r²SCAN predicts that NbRh4Si2 (P42/mnm) has a ρ of 9.18 g/cm³, a formation energy ΔE_cp relative to the most competing phases of 246 meV per atom, a cohesive energy of 5.93 eV/atom and a total density of states (TDOS) at E_F of 0.65 per eV per atom.
r²SCAN gives Rb5ZnGeBr3 (P21/m) a ρ of 3.30 g/cm³, a formation energy ΔE_cp relative to the most competing phases of 38 meV per atom and a cohesive energy of 2.54 eV/atom.
r²SCAN+rVV10 gives Ca4TeSe3 (R-3m) a ρ of 4.00 g/cm³, a formation energy ΔE_cp relative to the most competing phases of 15 meV per atom and a cohesive energy of 4.65 eV/atom.
r²SCAN+rVV10 gives BiNbSe4 (P-1) a ρ of 6.36 g/cm³, a formation energy ΔE_cp relative to the most competing phases of 74 meV per atom and a cohesive energy of 3.98 eV/atom.
r²SCAN predicts that TiGeO4 (P21/c) has a ρ of 5.18 g/cm³, a formation energy ΔE_cp relative to the most competing phases of 46 meV per atom and a cohesive energy of 5.85 eV/atom.
r²SCAN+rVV10 gives Mn2VS4 (P4122) a ρ of 3.70 g/cm³, a formation energy ΔE_cp relative to the most competing phases of 28 meV per atom, a cohesive energy of 4.52 eV/atom and a total density of states (TDOS) at E_F of 0.40 per eV per atom.
r²SCAN gives Tb2Mn2O5 (Cm) a ρ of 6.64 g/cm³ and a formation energy ΔE_cp relative to the most competing phases of 161 meV per atom.
r²SCAN predicts that TbInSiO5 (P212121) has a ρ of 6.07 g/cm³ and a formation energy ΔE_cp relative to the most competing phases of 65 meV per atom.